DFT results

With r2SCAN+U, we obtain for monoclinic V3O5 (Cc, #9) a ρ of 4.82 g cm⁻³. In experiments on V3O5 (low-temperature phase, P2/c), the density is 4.72 g/cm³ (298 K, calculated from X-ray cell). Calculations on CmHfTa3C5 (R3m) with DFT-HSE06 yield a ρ of 13.99 g cm⁻³. With r2SCAN+rVV10, we obtain for orthorhombic HfGeTe4 (Pmn2_1, #31) a ρ of 6.71 g cm⁻³, an E_compound − E_competing phases of 21 meV atom⁻¹ and an atomization energy per atom of 3.97 eV atom⁻¹. Experiment gives HfGeTe4 (orthorhombic, Cmc21) a density of 7.35 g/cm³ (113 K, X-ray density). Calculations on NiGa2S4 (P-3m1) with r2SCAN+rVV10 yield a ρ of 3.99 g cm⁻³. With DFT-r2SCAN, we obtain for rhombohedral MnTcSb2O6 (R3, #146) a ρ of 5.00 g cm⁻³, an E_compound − E_competing phases of 49 meV atom⁻¹ and an atomization energy per atom of 4.72 eV atom⁻¹. Calculations on alpha-Fe2O3 with r2SCAN+rVV10 yield a ρ of 5.37 g cm⁻³, an E_compound − E_competing phases of -89 meV atom⁻¹ and an atomization energy per atom of 5.41 eV atom⁻¹. Experimentally, it has a density of 5.12 g/cm³ (hematite) and a cohesive energy of 4.9479 eV per atom (hexagonal, 0 K). Calculations on hexagonal Zr2MnAl3 (P6_3/mmc, #194) with DFT-r2SCAN yield a ρ of 5.03 g cm⁻³, an E_compound − E_competing phases of -30 meV atom⁻¹, an atomization energy per atom of 4.77 eV atom⁻¹ and a density of states at the Fermi energy of 0.47 per eV per atom. Calculations on TiVO4 (Cmmm) with r2SCAN+U yield a ρ of 4.44 g cm⁻³ and an E_compound − E_competing phases of 30 meV atom⁻¹. With r2SCAN+rVV10, we obtain for tetragonal TiMnRu4Sb2 (P4/mmm, #123) a ρ of 10.36 g cm⁻³, an atomization energy per atom of 5.51 eV atom⁻¹ and a density of states at the Fermi energy of 0.214 per eV per atom. Calculations on beta-GeTe with DFT-PBE yield a ρ of 6.12 g cm⁻³, an E_compound − E_competing phases of 18 meV atom⁻¹ and an atomization energy per atom of 3.15 eV atom⁻¹. In experiments on it, the density is 5.97 g/cm³ (NaCl type, solid at the melting point). In experiments on GeTe (R3m), the cohesive energy is 589 kJ/mol (heats of formation). With DFT-r2SCAN, we obtain for tetragonal RbAlO2 (I-42d, #122) a ρ of 3.88 g cm⁻³, an E_compound − E_competing phases of -160 meV atom⁻¹ and an atomization energy per atom of 5.29 eV atom⁻¹. With r2SCAN+U+rVV10, we obtain for tetragonal KYCo2O5 (P4/mmm, #123) a ρ of 5.01 g cm⁻³. Calculations on hexagonal CsCdSb (P6_3/mmc, #194) with DFT-r2SCAN yield a ρ of 4.97 g cm⁻³, an E_compound − E_competing phases of -70 meV atom⁻¹ and an atomization energy per atom of 1.97 eV atom⁻¹. Calculations on monoclinic TiCl3 (C2/m, #12) with r2SCAN+rVV10 yield a ρ of 2.70 g cm⁻³, an E_compound − E_competing phases of -82 meV atom⁻¹ and an atomization energy per atom of 4.20 eV atom⁻¹. In the lab, TiCl3 (hexagonal) shows a density of 2.64 g/cm³ (298 K). In the lab, TiCl3 (phase not stated) shows a cohesive energy of 3.93 eV per atom (heats of formation). With DFT-r2SCAN, we obtain for orthorhombic NiBeB (Pnma, #62) (ISPIN = 1) a ρ of 5.43 g cm⁻³, an atomization energy per atom of 5.08 eV atom⁻¹ and a density of states at the Fermi energy of 0.353 per eV per atom. With DFT-r2SCAN, we obtain for Ta3MoC4 (Pm-3m) a ρ of 13.04 g cm⁻³, an E_compound − E_competing phases of 85 meV atom⁻¹, an atomization energy per atom of 7.96 eV atom⁻¹ and a density of states at the Fermi energy of 0.40 per eV per atom. Calculations on tetragonal Rb2CrF6 (I4/mmm, #139) with DFT-PBE yield a ρ of 3.35 g cm⁻³ and an atomization energy per atom of 4.15 eV atom⁻¹. With DFT-r2SCAN, we obtain for tetragonal Li2NCl2 (I4/mmm, #139) a ρ of 1.90 g cm⁻³, an E_compound − E_competing phases of 13 meV atom⁻¹ and an atomization energy per atom of 3.75 eV atom⁻¹. Calculations on orthorhombic SrPtCd2 (Cmcm, #63) with DFT-r2SCAN yield a ρ of 8.77 g cm⁻³, an E_compound − E_competing phases of -18 meV atom⁻¹, an atomization energy per atom of 3.01 eV atom⁻¹ and a density of states at the Fermi energy of 0.50 per eV per atom. With r2SCAN+U, we obtain for MnMo2O7 (R-3m) a ρ of 2.71 g cm⁻³ and an E_compound − E_competing phases of 38 meV atom⁻¹. Calculations on Cs3CrSe3 (P63/mcm) with DFT-PBE yield a ρ of 3.96 g cm⁻³, an E_compound − E_competing phases of 57 meV atom⁻¹ and an atomization energy per atom of 2.87 eV atom⁻¹. Calculations on hexagonal KTiBr3 (P6_3/mmc, #194) with r2SCAN+rVV10 yield a ρ of 3.72 g cm⁻³, an E_compound − E_competing phases of 9 meV atom⁻¹ and an atomization energy per atom of 3.66 eV atom⁻¹. With r2SCAN+rVV10, we obtain for orthorhombic TiSnF8 (Amm2, #38) a ρ of 4.23 g cm⁻³ and an atomization energy per atom of 4.68 eV atom⁻¹. With DFT-PBE, we obtain for PrSI (P21/c) a ρ of 5.18 g cm⁻³ and an E_compound − E_competing phases of 36 meV atom⁻¹. As measured, PrSI (rhombohedral, R-3m) has a density of 4.88 g/cm³ (X-ray density).